Computed values

DD-PBE0 on HSE06 geometries gives bismuth substituting for zinc in ZnO (charge +2, spin 1/2, about C3v symmetry, nucleus: Zn with 4 O at 1.92 to 2.05 Å, 2.05 Å from the atom with the most spin, mean of 6 alike) a ⁶⁷Zn quadrupolar coupling constant C_Q of 20.0 MHz and a net spin within the atom's Voronoi cell of 0.002 electrons.